Simulation summary

NbFe2Co8 in No. 12 was studied in PBEsol+DMFT, where its largest lasting moment of a d shell in the paramagnet equals 1.612 μB, its largest instantaneous moment of a d shell equals 2.290 μB and its mass enhancement of the quasiparticles equals 2.310.